DFT results

Within PBE, an atomically thin sheet of stannous sulfate (-0.5% biaxial strain in its plane) is found to have an ionization potential of 8.01 eV.

Within LDA, an atomically thin sheet of zirconium nitride bromide (+1% biaxial strain in its plane) is found to have an ionization potential of 6.63 eV.